{"formula": "YHfPt₄Ga₂", "sg": "P-6m2", "xc": "r2SCAN", "ρab (phonon-limited, 300 K) [μΩ cm]": 16.92, "c-axis resistivity due to electron-phonon scattering at 300 K [μΩ cm]": 64.59, "dimensionless electron–phonon coupling λel-ph": 0.367, "mean free path le of conduction electrons at 300 K [nm]": 7.669}
{"formula": "CaZnGeH", "sg": "P4/nmm", "case": "same cell size and shape as CaNiGeH", "xc": "r2SCAN", "ρab (phonon-limited, 300 K) [μΩ cm]": 13.22, "c-axis resistivity due to electron-phonon scattering at 300 K [μΩ cm]": 37.56, "dimensionless electron–phonon coupling λel-ph": 0.404, "mean free path le of conduction electrons at 300 K [nm]": 10.00}
{"formula": "TiW₂Nb₃C₃", "sg": "R3", "xc": "r2SCAN", "ρab (phonon-limited, 300 K) [μΩ cm]": 26.96, "c-axis resistivity due to electron-phonon scattering at 300 K [μΩ cm]": 23.25, "dimensionless electron–phonon coupling λel-ph": 0.354, "mean free path le of conduction electrons at 300 K [nm]": 7.022}
{"formula": "La₂NCl", "sg": "R-3m", "case": "same cell size and shape as La₂CCl", "xc": "r2SCAN", "remark": "doubtful", "ρab (phonon-limited, 300 K) [μΩ cm]": 56.41, "c-axis resistivity due to electron-phonon scattering at 300 K [μΩ cm]": 851.8, "dimensionless electron–phonon coupling λel-ph": 0.339, "mean free path le of conduction electrons at 300 K [nm]": 5.805}
{"formula": "Ti4InC2P", "sg": "P-6m2", "xc": "r2SCAN", "ρab (phonon-limited, 300 K) [μΩ cm]": 17.43, "c-axis resistivity due to electron-phonon scattering at 300 K [μΩ cm]": 57.29, "dimensionless electron–phonon coupling λel-ph": 0.321, "mean free path le of conduction electrons at 300 K [nm]": 7.042}
{"formula": "YPdZnGe₂", "sg": "I-4m2", "case": "same cell size and shape as YPdZnSi₂", "xc": "r2SCAN", "ρab (phonon-limited, 300 K) [μΩ cm]": 14.57, "c-axis resistivity due to electron-phonon scattering at 300 K [μΩ cm]": 17.71, "dimensionless electron–phonon coupling λel-ph": 0.268, "mean free path le of conduction electrons at 300 K [nm]": 14.17}
{"formula": "ZrTi₃C₄", "sg": "I4/mmm", "xc": "PBEsol", "ρab (phonon-limited, 300 K) [μΩ cm]": 17.92, "c-axis resistivity due to electron-phonon scattering at 300 K [μΩ cm]": 15.65, "dimensionless electron–phonon coupling λel-ph": 0.208, "mean free path le of conduction electrons at 300 K [nm]": 17.59}
{"formula": "TiTa2W3N6", "sg": "P3m1", "xc": "PBEsol", "remark": "doubtful", "ρab (phonon-limited, 300 K) [μΩ cm]": 143.6, "c-axis resistivity due to electron-phonon scattering at 300 K [μΩ cm]": 1220, "dimensionless electron–phonon coupling λel-ph": 2.176, "mean free path le of conduction electrons at 300 K [nm]": 1.102}
{"formula": "NiCu₅", "sg": "P-6m2", "xc": "r2SCAN", "ρab (phonon-limited, 300 K) [μΩ cm]": 2.633, "c-axis resistivity due to electron-phonon scattering at 300 K [μΩ cm]": 3.861, "dimensionless electron–phonon coupling λel-ph": 0.135, "mean free path le of conduction electrons at 300 K [nm]": 27.93}
{"formula": "Ag3Cu", "sg": "I4/mmm", "xc": "r2SCAN", "ρab (phonon-limited, 300 K) [μΩ cm]": 2.286, "c-axis resistivity due to electron-phonon scattering at 300 K [μΩ cm]": 2.206, "dimensionless electron–phonon coupling λel-ph": 0.166, "mean free path le of conduction electrons at 300 K [nm]": 38.11}
{"formula": "MoCu3", "sg": "P4/mmm", "case": "on the lattice of TaCu3", "xc": "PBEsol", "ρab (phonon-limited, 300 K) [μΩ cm]": 13.89, "dimensionless electron–phonon coupling λel-ph": 0.550, "mean free path le of conduction electrons at 300 K [nm]": 6.208}
{"formula": "TiCu₂Al", "sg": "P6₃/mmc", "xc": "r2SCAN", "ρab (phonon-limited, 300 K) [μΩ cm]": 32.51, "c-axis resistivity due to electron-phonon scattering at 300 K [μΩ cm]": 27.57, "dimensionless electron–phonon coupling λel-ph": 0.269, "mean free path le of conduction electrons at 300 K [nm]": 6.908}
{"formula": "MoNi₂Al", "sg": "P6₃/mmc", "xc": "PBEsol", "remark": "doubtful", "ρab (phonon-limited, 300 K) [μΩ cm]": 155.9, "c-axis resistivity due to electron-phonon scattering at 300 K [μΩ cm]": 93.35, "dimensionless electron–phonon coupling λel-ph": 0.480, "mean free path le of conduction electrons at 300 K [nm]": 1.456}
{"formula": "ScZrP", "sg": "P4/nmm", "xc": "r2SCAN", "ρab (phonon-limited, 300 K) [μΩ cm]": 40.59, "c-axis resistivity due to electron-phonon scattering at 300 K [μΩ cm]": 129.0, "dimensionless electron–phonon coupling λel-ph": 0.604, "mean free path le of conduction electrons at 300 K [nm]": 2.796}
{"formula": "BaPdAlSi₂", "sg": "I-4m2", "case": "same cell size and shape as CaPdAlSi₂", "xc": "PBEsol", "ρab (phonon-limited, 300 K) [μΩ cm]": 12.14, "c-axis resistivity due to electron-phonon scattering at 300 K [μΩ cm]": 24.37, "dimensionless electron–phonon coupling λel-ph": 0.218, "mean free path le of conduction electrons at 300 K [nm]": 14.91}
{"formula": "PtRh₃", "sg": "P4/mmm", "case": "same cell size and shape as PtAu₃", "xc": "r2SCAN", "ρab (phonon-limited, 300 K) [μΩ cm]": 24.14, "c-axis resistivity due to electron-phonon scattering at 300 K [μΩ cm]": 28.66, "dimensionless electron–phonon coupling λel-ph": 0.946, "mean free path le of conduction electrons at 300 K [nm]": 2.197}
{"formula": "SrYAu₂Zn₂", "sg": "P-3m1", "xc": "r2SCAN", "ρab (phonon-limited, 300 K) [μΩ cm]": 17.42, "c-axis resistivity due to electron-phonon scattering at 300 K [μΩ cm]": 67.95, "dimensionless electron–phonon coupling λel-ph": 0.453, "mean free path le of conduction electrons at 300 K [nm]": 6.191}
{"formula": "LuSc₂N", "sg": "R-3m", "xc": "r2SCAN", "remark": "doubtful", "ρab (phonon-limited, 300 K) [μΩ cm]": 215.7, "c-axis resistivity due to electron-phonon scattering at 300 K [μΩ cm]": 167.8, "dimensionless electron–phonon coupling λel-ph": 2.198, "mean free path le of conduction electrons at 300 K [nm]": 1.079}
{"formula": "PdNiAgIn₂", "sg": "P3m1", "xc": "r2SCAN", "ρab (phonon-limited, 300 K) [μΩ cm]": 9.775, "c-axis resistivity due to electron-phonon scattering at 300 K [μΩ cm]": 15.22, "dimensionless electron–phonon coupling λel-ph": 0.417, "mean free path le of conduction electrons at 300 K [nm]": 9.208}
{"formula": "Mo₄AlGeC₂", "sg": "P-6m2", "xc": "r2SCAN", "ρab (phonon-limited, 300 K) [μΩ cm]": 29.27, "c-axis resistivity due to electron-phonon scattering at 300 K [μΩ cm]": 264.8, "dimensionless electron–phonon coupling λel-ph": 0.933, "mean free path le of conduction electrons at 300 K [nm]": 2.885}
{"formula": "Pt₃Cd₂Cu", "sg": "P-3m1", "xc": "r2SCAN", "ρab (phonon-limited, 300 K) [μΩ cm]": 7.197, "c-axis resistivity due to electron-phonon scattering at 300 K [μΩ cm]": 7.606, "dimensionless electron–phonon coupling λel-ph": 0.269, "mean free path le of conduction electrons at 300 K [nm]": 13.54}
{"formula": "Ir₅LiAl₄", "sg": "P4/mmm", "case": "same cell size and shape as Ir₅ZnAl₄", "xc": "PBEsol", "ρab (phonon-limited, 300 K) [μΩ cm]": 3.638, "c-axis resistivity due to electron-phonon scattering at 300 K [μΩ cm]": 4.202, "dimensionless electron–phonon coupling λel-ph": 0.164, "mean free path le of conduction electrons at 300 K [nm]": 41.24}
{"formula": "K", "sg": "Im-3m", "case": "under biaxial strain of -1% in the (001) plane", "xc": "r2SCAN", "ρab (phonon-limited, 300 K) [μΩ cm]": 3.433, "c-axis resistivity due to electron-phonon scattering at 300 K [μΩ cm]": 3.500, "dimensionless electron–phonon coupling λel-ph": 0.107, "mean free path le of conduction electrons at 300 K [nm]": 66.19, "experiment": "unstrained K (Im-3m): resistivity 6.15 μΩ cm (DC), resistivity 6.8 μΩ cm (293 K), electron–phonon coupling constant 0.11 (point-contact (transport-like) lambda, free-electron model, point-contact spectroscopy)"}
{"formula": "La2GaTe", "sg": "R-3m", "xc": "r2SCAN", "ρab (phonon-limited, 300 K) [μΩ cm]": 111.0, "c-axis resistivity due to electron-phonon scattering at 300 K [μΩ cm]": 242.4, "dimensionless electron–phonon coupling λel-ph": 0.692, "mean free path le of conduction electrons at 300 K [nm]": 2.468}